DFT results

r²SCAN gives Ag5Zn in P-62m, #189 a N(E_F) of 0.25 per eV per atom. HSE06 predicts that BiINa2O6 in P21/c, #14 has a calculated bandgap energy of 2.83 eV.